BaLaFeHfO6 (I-4) / HSE06 (remark: not the ground state) / largest local spin magnetic moment μ$_{spin}$: 4.225 μB / 50th-percentile optical transition energy: 10.36 eV
Ga$_3$In$_4$As$_4$Sb$_3$ (R3m, No. 160) / HSE06 / theoretical lowest direct bandgap: 0.412 eV